Computed values

phosphosilicate glass with one P to eight Si (modelled as Si32P4O74), reaction P-O + CH3OH → P-OCH3 + H-O of one molecule with one P-O bond, at one 1.58 Å bond picked for a low transition state, with the attacked P bonded to 4 O, and the leaving O to 1 P and 1 Si at an angle of 137° to the bond, in the product | r²SCAN+rVV10 (remark: the glass is a bond-switching model) | net atomic charge on the attacked P (Bader) 3.76 e | Bader charge on the leaving O atom -1.48 e | net Bader charge on the reacting molecule's O -1.34 e | atoms-in-molecules (AIM) net charge of the transferred hydrogen 0.67 e
BPSG (Si28B6P4O75 model, Si:B:P = 14:3:2), reaction P=O + H2 → P(H)-OH of one molecule with one P=O bond, at one 1.46 Å bond picked for a low transition state, with the attacked P bonded to O at 1.46, O at 1.56, O at 1.57 and O at 1.58 Å, and the double bond's O to 1 P, with the molecule beside it, before it reacts | r²SCAN+rVV10 (remark: the glass is a bond-switching model) | net atomic charge on the attacked P (Bader) 3.74 e | net Bader charge on the double-bond oxygen -1.47 e | Bader charge of the molecule's attacking hydrogen -0.06 e | atoms-in-molecules (AIM) net charge of the transferred hydrogen 0.06 e